First-principles data

- LiFeO(AsO4) (P2/c, monoclinic): r2SCAN+U maximum local magnetic moment 3.05 Bohr magnetons, volume magnetization μ_0M 0.00 T, energetic preference for ferromagnetism over the lowest-lying alternative ordering -2 meV per magnetic atom
- lutetium nickelate (R3, rhombohedral): r2SCAN+U maximum local magnetic moment 1.48 Bohr magnetons, volume magnetization μ_0M 0.22 T, energetic preference for ferromagnetism over the lowest-lying alternative ordering 27 meV per magnetic atom [experimental value: LuNiO3 (monoclinic P21/n, P21/c): ordered moment 1.4 μB (for Ni, larger-moment Ni site, charge-ordered)]